First-principles data

At the DFT (r2SCAN) level, In4Sb3PS4 [Cm] (remark: doubtful: it includes the strain energy of another functional's geometry) shows an E_f of -0.42 eV atom⁻¹.
According to DFT (PBEsol), SrLa2SnO6 [R3] (R3-type order, 40% pairs of dissimilar atoms) (remark: doubtful: a label or description may not fit the structure that was computed) has an E − E(R3 order, 71% unlike pairs) of 7.101 meV/atom.